Simulation summary

compound & space group & theory & remark & net moment [μB/atom] & expt. \\
\hline
DyV2O4 & I41md & r2SCAN+U & 4f moments left out & 0.00 & - \\
monoclinic NiFeO$_2$(OH)$_2$ & No. 9 & r2SCAN+U & - & 0.12 & - \\
monoclinic ordered Ta$_{0.5}$Nb$_{0.5}$SiN$_3$ & No. 4 & r2SCAN & - & 0.00 & - \\
Fe3O4 & P2/m & r2SCAN+U & - & 0.00 & Fe3O4 (inverse spinel, Fd-3m): saturation moment per atom 0.586 μB (low temperature) \\
Cu2Ru2O5 & Pna21 & r2SCAN & - & 0.00 & - \\
tetragonal lanthanum cobalt germanide (LaCoGe) & No. 129 & r2SCAN & - & 0.00 & - \\
tetragonal Cu$_4$(SO$_4$)Se & No. 82 & r2SCAN+rVV10 & - & 0.00 & - \\
triclinic platinum tungsten selenide (PtWSe$_3$) & No. 2 & r2SCAN+rVV10 & - & 0.00 & - \\
orthorhombic magnesium cobalt oxide (MgCo$_2$O$_3$) & No. 71 & r2SCAN+U & - & 0.00 & - \\
hexagonal titanium niobium molybdenum telluride (Ti$_2$Nb$_7$MoTe$_{16}$) & No. 187 & r2SCAN & the magnetic order is undecided & 0.08 & - \\
orthorhombic GeRu$_2$O$_5$ & No. 31 & r2SCAN & - & 0.04 & - \\
orthorhombic barium zirconium silicide (BaZr$_4$Si$_2$) & No. 63 & r2SCAN & the magnetic order is undecided & 0.06 & - \\
CuAl2-type iron digermanide & - & PBEsol & - & 0.00 & - \\
tetragonal Y$_4$FeAs$_4$O & No. 115 & r2SCAN+rVV10 & - & 0.00 & - \\
orthorhombic platinum gold zirconium oxide (PtAu$_2$ZrO$_5$) & No. 62 & r2SCAN+rVV10 & - & 0.00 & - \\
tetragonal niobium rhodium silicide (NbRh$_4$Si$_2$) & No. 136 & r2SCAN & - & 0.00 & - \\
TaNiB & Pnma & PBEsol & - & 0.00 & - \\
tetragonal zinc cyanamide (ZnCN$_2$) & No. 119 & r2SCAN+rVV10 & - & 0.00 & - \\
monoclinic iron molybdenum oxide (Fe$_2$MoO$_6$) & No. 14 & r2SCAN+U & - & 0.00 & - \\
monoclinic SrCaScRuO$_6$ & No. 4 & r2SCAN & - & 0.00 & - \\
La4NiHfTiN7 & P42mc & PBEsol & - & 0.00 & - \\
tetragonal nickel aluminum silicide (Ni$_2$AlSi) & No. 123 & r2SCAN & - & 0.00 & - \\
hexagonal niobium chromium gallium carbide (NbCr$_2$GaC$_2$) & No. 194 & r2SCAN & - & 0.66 & - \\
rhombohedral Ti$_2$AsF & No. 166 & r2SCAN+rVV10 & the magnetic order is undecided & 0.00 & - \\
trigonal nickel copper carbide (Ni$_2$CuC$_2$) & No. 164 & r2SCAN & the magnetic order is undecided & 0.28 & - \\
orthorhombic Ti-Mo-Al compound Ti$_3$MoAl$_2$ & No. 65 & r2SCAN & - & 0.00 & - \\
Zn2OS & I-42d & r2SCAN+rVV10 & - & 0.00 & - \\
tetragonal Mn-Fe-Ru compound Mn$_2$FeRu & No. 123 & r2SCAN & - & 0.82 & - \\
monoclinic copper zinc oxide (CuZn$_3$O$_4$) & No. 7 & r2SCAN+U+rVV10 & the magnetic order is undecided & 0.00 & - \\
tetragonal Ti-Fe-Ir compound Ti$_2$FeIr & No. 123 & r2SCAN & - & 0.18 & - \\
hexagonal yttrium scandium rhodium boride (Y$_3$Sc$_4$Rh$_6$B$_8$) & No. 191 & r2SCAN & - & 0.00 & - \\
Sm2MgS4 & Fd-3m & r2SCAN & 4f moments left out & 0.00 & - \\